{"formula": "tetragonal PbTiO₃", "sg": "P4mm", "case": "biaxially strained by -2% in the (001) plane", "xc": "GW (G0W0@PBE)", "theoretical smallest direct gap [eV]": 4.445}
{"formula": "Pb₇S₆Se", "sg": "R3m", "xc": "DFT (PBE)", "mean electron effective mass [m_e]": 0.52}
{"formula": "Cu₂MnGaTe₄", "sg": "I4̄", "case": "biaxially strained by +0.8% in the (001) plane", "xc": "DFT (PBEsol)", "lattice constant a [Å]": 5.986, "lattice constant c [Å]": 11.85, "density [g/cm³]": 5.961, "mean distance to the nearest neighbour [Å]": 2.560, "shortest distance from Ga to its first shell of neighbours [Å]": 2.643, "longest distance from Ga to its first shell of neighbours [Å]": 2.643}
{"formula": "Al₃P₂As", "sg": "P3m1", "xc": "GW (G0W0@LDA)", "theoretical smallest direct gap [eV]": 2.787}
{"formula": "Al₂PAs", "sg": "P3m1", "xc": "DFT (PBE)", "theoretical smallest direct gap [eV]": 2.166}
{"formula": "VCl2", "sg": "C2/m", "case": "+1.5% biaxial strain in the (001) plane", "xc": "optB88-vdW", "largest spin moment on one atom [μB]": 2.543}
{"formula": "SiGe", "sg": "Pm", "case": "ε = -3% along [001], all other strain components zero", "xc": "MACE-MPA-0 (machine-learned potential)", "energy relative to the unstrained cell [meV/atom]": 9.423, "uniaxial stress, positive in tension [GPa]": -4.764}
{"formula": "CdSnS₃", "sg": "R3m", "xc": "PBE+D3(BJ)", "volume [Å³/atom]": 21.6}